Computed values

According to r2SCAN+D4, scandium thiophosphate [P4/nbm] has a volume of 20.9 Å³ per atom.
According to GGA-PBEsol, LiAl2 [I4/mmm] has a volume of 16.4 Å³ per atom.
According to PET-MAD, harmonic (on a structure that the potential relaxed and DFT didn't), F1 Mg2 N1 [R-3m] has a lowest optical phonon at Γ (negative if imaginary) by a learned potential of 62 cm⁻¹, a highest phonon at Γ without the LO shift by a learned potential of 567 cm⁻¹, a lowest phonon among the waves that double the cell (negative if imaginary) by a learned potential of 61 cm⁻¹, a most imaginary phonon (negative, or 0 if there is none) by a learned potential of 0 cm⁻¹, a top of the phonon spectrum by a learned potential of 728 cm⁻¹ and a mean phonon frequency by a learned potential of 339 cm⁻¹.
At the r²SCAN level, Ca4 In3 Si1 [Im-3m] shows a width of the hyperbolic range of photon energy of 0.00 eV, a chroma C* of 10, a lightness L* of 82, a redness a* of 5, a yellowness b* of 8 and a least plasma energy over polarisations of 5.71 eV.
As measured, PbGa2S4 (orthorhombic, Fddd) has a density of 4.915 g/cm³ (calculated from X-ray cell). According to r2SCAN+rVV10, PbGa2S4 [I4] has a density of 4.88 g/cm³, an energy above competing phases of 36 meV/atom and a cohesive energy of 3.85 eV/atom.
According to r2SCAN+rVV10, ZrV2O6F2 [P-3m1] has a lowest optical vibration of -29 cm⁻¹ and a highest vibration at Γ, with the longitudinal shift of 1041 cm⁻¹.
In the lab, Ca3Ga3TaSi2O14 (P321) shows a density of 4.63 g/cm³ (langasite type, single crystal, 298 K). At the r²SCAN level, CTGS (calcium tantalum gallium silicate) shows a density of 4.63 g/cm³, an energy above competing phases of 4 meV/atom and a cohesive energy of 6.03 eV/atom.
At the HSE level, Ca1 O2 Tl2 [R-3m] shows a formation energy of -1.50 eV per atom.
At the r2SCAN+rVV10 level, Cl4 I2 K2 Te1 [C2/m] (remark: without LO-TO splitting) shows a highest zone-center phonon of 264 cm⁻¹.
According to rev-vdW-DF2, N1 Sn1 Sr2 [Cmcm] has a density of 5.04 g/cm³, an energy above competing phases of 42 meV/atom and a states at Fermi level of 0.25 per eV per atom.
According to r2SCAN+rVV10, Br1 Cl1 I1 Rb1 [P2₁/m] has a volume of 36.4 Å³ per atom.
According to r²SCAN, pseudowollastonite (CaSiO3) [C2/c] (remark: without LO-TO splitting) has a highest zone-center phonon of 1171 cm⁻¹.
According to r2SCAN+rVV10, Al1 Br2 F1 [Immm] has a formation energy of -2.09 eV per atom.
According to phonons alone in r2SCAN, at 300 K, B4 Nb1 Sc1 [P6/mmm] has a mean free path of electrons at 300 K in r2SCAN of 25.2 nm.
According to r2SCAN+rVV10, BiCuHgS3 [Pc] has a volume of 22.2 Å³ per atom.
At the r²SCAN level, K2O2 [P-62m] shows a magnetic moment of 0.00 μB per atom.
According to r²SCAN, H3 La1 Pt1 [I4/mcm] has a density of 9.66 g/cm³, an energy above competing phases of 101 meV/atom, a cohesive energy of 3.93 eV/atom and a states at Fermi level of 0.33 per eV per atom.
At the GGA-PBEsol level, Ac2 I1 Ni2 [R-3m] shows a phonon-limited resistivity at 300 K along the best direction of 48.94 μΩ cm, a ratio of the highest to the lowest resistivity by direction of 2.79, a phonon-limited resistivity at 77 K by Ziman's formula of 12.56 μΩ cm, a rise of the phonon-limited resistivity with temperature at 300 K of 0.35 % per K, a Drude lifetime of the electrons at 300 K of 12.9 fs and a plasma energy in PBEsol of 2.47 eV.
At the r2SCAN+rVV10 with independent particles and HSE06's gap, at long wavelengths level, ordered AuBr₀.₅Cl₀.₅ [Pmma] (gap: HSE06, wavelength: 589, thickness: 500) shows a long-wave refractive index by independent particles of 2.35 and a long-wave birefringence by independent particles of 0.171.
At the r²SCAN level, Br1 F1 Ge1 [Pnma] shows a calculated band gap of 2.73 eV.
When ZnTiO3 (R-3) is measured, the band gap is 3.06 eV. According to r2SCAN+rVV10, LiNbO3-type ZnTiO3 [R3c] has a calculated band gap of 3.27 eV.
At the r²SCAN level, Mg6AuGa2 [P-6] shows a density of 4.57 g/cm³, an energy above competing phases of 16 meV/atom, a cohesive energy of 2.42 eV/atom and a states at Fermi level of 0.34 per eV per atom.
At the GGA-PBEsol level, B4 Ca1 Zr1 [P6/mmm] shows a volume of 11.0 Å³ per atom.
At the r²SCAN level, Pt1 Sb1 Zn1 [F-43m] shows a share of sunlight that a flat surface absorbs of 39 %, a plasmonic quality −ε1/ε2 at 633 nm of 0.19, a reflectance at 633 nm of 46 % and a transmittance of daylight through a film 10 nm thick of 39 %.